Simulation summary

* monoclinic HfO2 in P21/c, Sn on Hf's site next to a vacancy of O, charge -1, spin 1/2, on the O site with 3 Hf at a mean 2.08 Å, about C1 symmetry, nucleus: O with 3 Hf at 2.07 to 2.15 Å, 2.89 Å from the atom with the most spin: PBEsol on HSE06 geometries Fermi contact hyperfine coupling a_iso of ¹⁷O -20.1 MHz, anisotropic ¹⁷O hyperfine coupling constant b (A∥ = a + 2b) -2.37 MHz, ¹⁷O C_Q 0.63 MHz, integrated spin magnetization in the atom's Voronoi volume 0.033 electrons
* alpha-quartz SiO2, B_i, charge +2, spin 1/2, about C1 symmetry, nucleus: O with 1 B at 1.52 Å and 2 Si at 1.70 to 1.75 Å, 1.52 Å from the atom with the most spin: DD-PBE0 on HSE06 geometries (remark: this charge is never the stable one) Fermi contact hyperfine coupling a_iso of ¹⁷O -46.3 MHz, anisotropic ¹⁷O hyperfine coupling constant b (A∥ = a + 2b) -8.28 MHz, ¹⁷O C_Q 6.59 MHz, integrated spin magnetization in the atom's Voronoi volume 0.052 electrons